Simulation summary

Compound, Space group, Method, Result
Ga5Al3Sb8, Amm2, TPSS, calculated E_gap 0.62 eV
YInSc2Al2N6, Cm, PET-OMat-S (machine-learned potential), V/N 11.3 A^3/atom